Calculated properties

## AlZr (#63), 0.2 at.% Zr-rich
RPBE + transition-state theory with r²SCAN vibrations results
remark: the same calculation in r2SCAN missed its lab check on diffusion in compounds; a lower path may exist
Arrhenius activation energy of the a-axis mass-transport diffusion coefficient of complete formula units (not a tracer coefficient) at 300 °C: 3.39 eV
log10 of the mass-transport (not tracer) diffusion coefficient of whole formula units in cm²/s at 100 °C along the a axis: -46.6
log10 of the mass-transport (not tracer) diffusion coefficient of whole formula units in cm²/s at 300 °C along the a axis: -30.8
log10 of the mass-transport (not tracer) diffusion coefficient of whole formula units in cm²/s at 400 °C along the a axis: -26.4

## MoOCl$_4$ adsorbed on Mo(110) already carrying 8.0 Cl adatoms per square nanometre, A = 1.12 nm²
RPBE//rev-vdW-DF2 results
remark: the same calculation in rev-vdW-DF2 missed its lab check on clean surfaces; the layer rearranges into a higher form than its reference, and a lower one may exist; an adsorbed state may be short-lived; it may split as it lands; it binds differently on the clean surface
shift in adsorption energy vs. the clean surface (positive if weaker): 4.71 eV

## wurtzite Al0.67Sc0.33N with La on 16.7% of the cation sites, stress-free, one quasi-random Al24Sc16La8N48 cell
r²SCAN+rVV10 results
effective coordination of Al atoms: 3.9
average bond length of Al: 1.922 Å
effective coordination of Sc atoms: 4.1
average bond length of Sc: 2.112 Å
effective coordination of La atoms: 4.2
average bond length of La: 2.378 Å

## one added water molecule (whole or as two hydroxyls) in amorphous Ga-Zn oxide (Ga:Zn = 2:1), at a site beside a void where it rests at charge 0 as two hydroxyls, with O bonded to Ga at 1.88 Å, Ga at 1.95 Å, and O bonded to Ga at 1.83 Å, Fermi level at the conduction band minimum, against water vapour
DFT-r2SCAN results
remark: a learned potential made the glass; not checked against measurements, and a related check on crystals missed; without dispersion; one site in one model; includes a lasting rearrangement of the glass
formation energy at charge 0: -1.05 eV

## wurtzite GaN with B on 6.25% of the cation sites, stress-free, one quasi-random Ga45B3N48 cell, uniform polarization reversal through the layered hexagonal structure
r²SCAN+rVV10 results
remark: not checked against measurements
polarisation switching barrier: 454.0 meV per formula unit
total energy change on polarization reversal with the dopant configuration frozen: 0.0 meV per formula unit

## amorphous InGaZnO4 of low density (4.75 g/cm³), Ga atom (bonded to 5 O; to 4 O without the defect; 3.69 Å from the defect) at an O vacancy holding one H (charge -1; as H on metal; the missing O was bonded to 2 In and 1 Ga; nearest metals Ga at 1.9 Å, In at 2.0 Å, In at 2.2 Å, Zn at 3.3 Å and Zn at 3.4 Å)
LAK on r²SCAN geometries results
remark: such values missed their lab check; a learned potential made the glass; the structure isn't a minimum in HSE06; metals trap two of the electrons, and in HSE06 such forms are almost never as stable as charge +1
⁷¹Ga QCC (C_Q): 9.1 MHz

## fluorinated α-Al$_2$O$_3$(0001) with 15.3×10¹⁴ F/cm², ligand transfer F* + AlCl(CH3)2 → Cl* + AlF(CH3)2, which hands Cl to a top Al atom (originally bonded to 3 O and 3 F), cell area 1.37 nm²
ωB97M-V//r²SCAN+rVV10 results
remark: r2SCAN+rVV10 missed its lab check on barriers; a surface atom is also pulled from its site; the product has a lower form
E$_a$,overall (largest rise from any state to a later one, incl. desorption): 2.96 eV

## near-interface V_O, SiO$_2$ on the polar faces of GaN, 4.1 Å into amorphous SiO$_2$ from interface 2 (N face, (000-1), of GaN), site bonded to 2 Si
TASK results
remark: one site in one model; shallow levels aren't counted
lowest-energy charge state with the Fermi level at the GaN valence band edge: 2 e
charge state with the lowest formation energy for E$_F$ at the CBM of GaN: 0.00 e

## isolated neutral Ne–V atom pair, lowest of the calculated electronic states
scalar-relativistic r²SCAN results
splitting between the two lowest-energy electron configurations found (R = 1.1 Å): 0.27 eV
splitting between the two lowest-energy electron configurations found (R = 1.2 Å): 0.17 eV
splitting between the two lowest-energy electron configurations found (R = 1.3 Å): 0.04 eV
splitting between the two lowest-energy electron configurations found (R = 1.4 Å): 0.27 eV
splitting between the two lowest-energy electron configurations found (R = 1.5 Å): 0.30 eV
splitting between the two lowest-energy electron configurations found (R = 1.6 Å): 0.36 eV

## H$_3$PO$_4$-induced Si–O scission of Si(NH$_2$)$_2$(OH)-OSiH$_3$ (SiON cluster model) in water, 3 additional explicit water molecules, 1 M etchant, associative mechanism
r²SCAN-D4/SMD//B3LYP-D4 results
remark: this method missed its lab check; probably overstates the barrier, as another protonated group would leave first; a lower path may exist
free energy of activation ΔG$_{act}$ (25 °C, max. rise from reactants or any prior minimum): 74.8 kJ mol⁻¹
log10(k$_{Eyring}$/s⁻¹) per bond at 25 °C with 1 mol/L etchant: -0.3

## V_OH defect (one H inside an O vacancy) in a-In-Ga-Zn-O with In:Ga:Zn = 1:3:2, q = -1, H–Ga = 1.60 Å, H–In = 2.00 Å, nearest O at 2.51 Å from H
DFT-r2SCAN results
remark: a learned potential made the glass; this method's wavenumbers just missed their lab check
frequency of the highest harmonic H mode: 1775 1/cm
Bader charge of the hydrogen atom: -0.47 e

## AlN (aluminum nitride), nitrogen-on-aluminum antisite (NAl), charge +1, spin 1/2, about Cs symmetry, nucleus: Al with 4 N at 1.86 to 1.98 Å, 2.85 Å from the atom with the most spin, mean of 2 alike
PBEsol on HSE06 geometries results
remark: the isotropic part lacks core polarization
isotropic ²⁷Al HFCC: 6.64 MHz
²⁷Al dipolar hyperfine coupling b (A$_∥$ = a$_{iso}$ + 2b): 1.44 MHz